Calculated properties

Crystal  Space group  Case  Theory  Remark  Result
Hg$_{7}$Se$_{5}$Te$_{2}$  R3m, No. 160  -  PET-OMat-S+D3(BJ) (machine-learned potential)  without LO-TO splitting  ω$_{max}$(Γ) 171 cm-1
CsY2TlS4  P-6m2  on the lattice of CsY2TlSe4  B3PW91  -  calculated minimum vertical band gap 3.808 eV